Computed values

r²SCAN+rVV10 gives triclinic C12H16N2O5 (P-1) a me* at 18° from b of 1.8 mₑ and an effective electron mass at 18° to the a* axis of 2.6 mₑ.
DFT-r2SCAN gives orthorhombic Ir1 La1 Sn2 (Immm) a reflectance trough wavelength of 670 nm and a R at the reflectance dip of 42 %.
r²SCAN+U+rVV10 gives tetragonal Cl5 Co1 Cs1 Rb2 (I4/mcm) a volume of 30 Å³/atom.
DFT-r2SCAN gives rhombohedral Ni1 Y2 Zn16 (R3m) a nickel electric field gradient (Vzz) of -1.79 ×10²¹ V/m², an asymmetry parameter of the electric field gradient at Ni of 0.00, an abs(CQ) for Ni of 7.00 MHz and a highest zero-field quadrupole resonance frequency of the Ni nuclei of 3.50 MHz.